{"formula": "In2GaAlS6", "sg": "P-6m2, #187", "case": "under 2 GPa", "xc": "r2SCAN", "calculated smallest direct gap [eV]": 0.991}
{"formula": "YScAlN3", "sg": "C2/m, #12", "xc": "PBEsol", "volume [Å³ per atom]": 11.6}